First-principles data

transition-state theory on HSE06-D3(BJ)//r2SCAN+rVV10 gives bis(ethylbenzene)molybdenum adsorbed on α-cristobalite SiO2(101) with 4.9 single silanols per nm² (1.63 nm² cell) (remark: not checked against measurements) an Arrhenius desorption activation energy of the intact molecule at 250 °C of 0.99 eV, a log10 of the molecular desorption rate constant in s⁻¹ at 150 °C of 6.2, a log10 of the molecular desorption rate constant in s⁻¹ at 250 °C of 8.4, a log10 of the molecular desorption rate constant in s⁻¹ at 350 °C of 9.9 and a log10 of the molecular desorption rate constant in s⁻¹ at 450 °C of 11.0. transition-state theory on rev-vdW-DF2//r2SCAN+rVV10 gives RuO4 adsorbed on a full inhibitor layer of 1-hexyne (bound by BuCCH → C6H9* + ½ H2; 5.6 per nm²) on pristine TiN(100) (lateral cell area: 1.78 nm²) (remark: not checked against measurements; it binds more strongly between the inhibitors; its electronic state is in doubt; the adsorbed precursor is ionized, so this holds only at about one per cell; with estimated vibrations) an Arrhenius desorption activation energy of the intact molecule at 250 °C of 0.58 eV, a log10 of the molecular desorption rate constant in s⁻¹ at 150 °C of 8.5, a log10 of the molecular desorption rate constant in s⁻¹ at 250 °C of 9.8 and a log10 of the molecular desorption rate constant in s⁻¹ at 350 °C of 10.7. transition-state theory on ωB97M-V//r2SCAN+rVV10 gives (cyclopentadienyl)tris(dimethylamido)hafnium adsorbed on bare amorphous HfO2 (1.19 nm² cell) (remark: not checked against measurements; crowded by its periodic images; one patch of a glass that a learned potential made) an Arrhenius desorption activation energy of the intact molecule at 250 °C of 3.27 eV, a log10 of the molecular desorption rate constant in s⁻¹ at 150 °C of -15.2, a log10 of the molecular desorption rate constant in s⁻¹ at 250 °C of -7.7, a log10 of the molecular desorption rate constant in s⁻¹ at 350 °C of -2.7 and a log10 of the molecular desorption rate constant in s⁻¹ at 450 °C of 0.9. transition-state theory on optB88-vdW//r2SCAN+rVV10 gives MoO2Cl2 adsorbed on a full inhibitor layer of (dimethylamino)trimethylsilane (bound by SiMe3(NMe2) → SiC5H14N* + ½ H2; 2.0 per nm²) on bare (111) face of rhodium (lateral cell area: 0.99 nm²) (remark: not checked against measurements; its electronic state is in doubt; r2SCAN+rVV10's magnetism here may be an artefact; with estimated vibrations) an Arrhenius desorption activation energy of the intact molecule at 400 °C of 1.60 eV, a log10 of the molecular desorption rate constant in s⁻¹ at 250 °C of 1.6, a log10 of the molecular desorption rate constant in s⁻¹ at 400 °C of 5.1 and a log10 of the molecular desorption rate constant in s⁻¹ at 550 °C of 7.3. transition-state theory on optB88-vdW//r2SCAN+rVV10 gives (cyclopentadienyl)tris(dimethylamido)hafnium adsorbed on a-Si3N4 with 4.3 NH2/nm² and 4.3 NH/nm² (lateral cell area: 1.16 nm²) (remark: not checked against measurements; a lower, reacted state exists; one patch of a glass that a learned potential made; the slab has a lower form) an Arrhenius desorption activation energy of the intact molecule at 250 °C of 1.16 eV, a log10 of the molecular desorption rate constant in s⁻¹ at 150 °C of 5.3, a log10 of the molecular desorption rate constant in s⁻¹ at 250 °C of 8.0, a log10 of the molecular desorption rate constant in s⁻¹ at 350 °C of 9.8 and a log10 of the molecular desorption rate constant in s⁻¹ at 450 °C of 11.0. transition-state theory on r2SCAN+rVV10 predicts that Si(NCO)4 adsorbed on a full inhibitor layer of aniline (bound by aniline → C6H6N* + ½ H2; 2.6 per nm²) on bare (110) face of molybdenum (lateral cell area: 1.54 nm²) (remark: not checked against measurements; with estimated vibrations) has an Arrhenius desorption activation energy of the intact molecule at 250 °C of 0.67 eV, a log10 of the prefactor of molecular desorption in s⁻¹ at 250 °C of 17.8, a log10 of the molecular desorption rate constant in s⁻¹ at 150 °C of 9.7, a log10 of the molecular desorption rate constant in s⁻¹ at 250 °C of 11.3 and a log10 of the molecular desorption rate constant in s⁻¹ at 350 °C of 12.3. transition-state theory on rev-vdW-DF2//r2SCAN+rVV10 gives HfCl4 adsorbed on a full inhibitor layer of 1-hexene (bound by BuCHCH2 → C6H11* + ½ H2; 4.4 per nm²), less one molecule per cell, on bare (0001) face of ruthenium (lateral cell area: 1.57 nm²) (remark: not checked against measurements; it binds more strongly between the inhibitors; rates may be too high at low temperature; with estimated vibrations) an Arrhenius desorption activation energy of the intact molecule at 250 °C of 0.48 eV, a log10 of the molecular desorption rate constant in s⁻¹ at 150 °C of 10.7, a log10 of the molecular desorption rate constant in s⁻¹ at 250 °C of 11.8 and a log10 of the molecular desorption rate constant in s⁻¹ at 350 °C of 12.6. transition-state theory on rev-vdW-DF2//r2SCAN+rVV10 gives H2O adsorbed on a full inhibitor layer of N,N-dimethylaniline (bound by PhNMe2 → C8H10N* + ½ H2; 2.0 per nm²) on bare (110) face of tungsten (lateral cell area: 1.48 nm²) (remark: r2SCAN+rVV10 missed its lab check on layers' densities and losses) an Arrhenius desorption activation energy of the intact molecule at 250 °C of 0.13 eV, a log10 of the molecular desorption rate constant in s⁻¹ at 150 °C of 12.2, a log10 of the molecular desorption rate constant in s⁻¹ at 250 °C of 12.5, a log10 of the molecular desorption rate constant in s⁻¹ at 350 °C of 12.7 and a log10 of the molecular desorption rate constant in s⁻¹ at 450 °C of 12.8. transition-state theory on rev-vdW-DF2//r2SCAN+rVV10 gives (1-ethyl-1,4-cyclohexadiene)(ethylbenzene)ruthenium adsorbed on amorphous Si2N2O functionalized with NH2 at 1.7/nm², OH at 3.4/nm² and NH at 3.4/nm² (lateral cell area: 1.18 nm²) (remark: not checked against measurements; one patch of a glass that a learned potential made; the slab has a lower form) an Arrhenius desorption activation energy of the intact molecule at 250 °C of 0.72 eV, a log10 of the molecular desorption rate constant in s⁻¹ at 150 °C of 9.6, a log10 of the molecular desorption rate constant in s⁻¹ at 250 °C of 11.3, a log10 of the molecular desorption rate constant in s⁻¹ at 350 °C of 12.4 and a log10 of the molecular desorption rate constant in s⁻¹ at 450 °C of 13.2. transition-state theory on optB88-vdW//r2SCAN+rVV10 gives bis(ethylcyclopentadienyl)ruthenium adsorbed on a full inhibitor layer of butanethiol (bound by BuSH + OH* → C4H9S* + H2O; 4.1 per nm²), less one molecule per cell, on amorphous MoO3 slab with a surface OH density of 4.1 per nm², modeling the native oxide on molybdenum (lateral cell area: 1.46 nm²) (remark: not checked against measurements; one patch of a glass that a learned potential made; with estimated vibrations) an Arrhenius desorption activation energy of the intact molecule at 250 °C of 1.26 eV, a log10 of the molecular desorption rate constant in s⁻¹ at 150 °C of 3.2, a log10 of the molecular desorption rate constant in s⁻¹ at 250 °C of 6.1 and a log10 of the molecular desorption rate constant in s⁻¹ at 350 °C of 8.0. transition-state theory on r2SCAN+rVV10 gives H2O adsorbed on a full inhibitor layer of butyl(dimethylamino)dimethylsilane (bound by SiMe2(nBu)(NMe2) → SiC8H20N* + ½ H2; 1.3 per nm²) on bare (111) face of copper (lateral cell area: 1.48 nm²) (remark: this method missed its lab check on layers' densities and losses) an Arrhenius desorption activation energy of the intact molecule at 250 °C of 0.35 eV, a log10 of the prefactor of molecular desorption in s⁻¹ at 250 °C of 13.7, a log10 of the molecular desorption rate constant in s⁻¹ at 150 °C of 9.6, a log10 of the molecular desorption rate constant in s⁻¹ at 250 °C of 10.4, a log10 of the molecular desorption rate constant in s⁻¹ at 350 °C of 10.9 and a log10 of the molecular desorption rate constant in s⁻¹ at 450 °C of 11.3. transition-state theory on HSE06-D3(BJ)//r2SCAN+rVV10 gives diethylzinc adsorbed on a full inhibitor layer of (dimethylamino)trimethylsilane (bound by SiMe3(NMe2) + H* → SiC3H9* + C2H7N; 2.7 per nm²) on OH-terminated amorphous Al2O3 (7.2 OH nm⁻²) (lateral cell area: 1.11 nm²) (remark: not checked against measurements; one patch of a glass that a learned potential made; the slab has a lower form; with estimated vibrations) an Arrhenius desorption activation energy of the intact molecule at 250 °C of 0.68 eV, a log10 of the molecular desorption rate constant in s⁻¹ at 150 °C of 8.9, a log10 of the molecular desorption rate constant in s⁻¹ at 250 °C of 10.4 and a log10 of the molecular desorption rate constant in s⁻¹ at 350 °C of 11.5. transition-state theory on rev-vdW-DF2//r2SCAN+rVV10 predicts that bis(cyclopentadienyl)ruthenium adsorbed on bare TiC(100) (1.21 nm² cell) (remark: not checked against measurements) has an Arrhenius desorption activation energy of the intact molecule at 250 °C of 0.47 eV, a log10 of the molecular desorption rate constant in s⁻¹ at 150 °C of 10.3, a log10 of the molecular desorption rate constant in s⁻¹ at 250 °C of 11.4, a log10 of the molecular desorption rate constant in s⁻¹ at 350 °C of 12.1 and a log10 of the molecular desorption rate constant in s⁻¹ at 450 °C of 12.6. transition-state theory on optB88-vdW//r2SCAN+rVV10 predicts that Mo(C6H6)2 adsorbed on OH-terminated amorphous TiO2 (4.1 OH nm⁻²) (lateral cell area: 1.46 nm²) (remark: not checked against measurements; a structure isn't fully relaxed; an electron probably moves on adsorption; one patch of a glass that a learned potential made; the adsorbed molecule is an ion) has an Arrhenius desorption activation energy of the intact molecule at 250 °C of 1.39 eV, a log10 of the molecular desorption rate constant in s⁻¹ at 150 °C of -0.1, a log10 of the molecular desorption rate constant in s⁻¹ at 250 °C of 3.1, a log10 of the molecular desorption rate constant in s⁻¹ at 350 °C of 5.2 and a log10 of the molecular desorption rate constant in s⁻¹ at 450 °C of 6.7.